DFT results

PW91 predicts that the wurtzite zinc(II) oxide (10-10) surface (5.6 Å film) (remark: doubtful: it includes the strain energy of another functional's geometry) has a surface energy of 1.00 J/m^2. PBEsol gives the Al3Ga2PSb4 (11-20) surface [#160] (4.2 Å film) a surface energy of 0.50 J/m^2.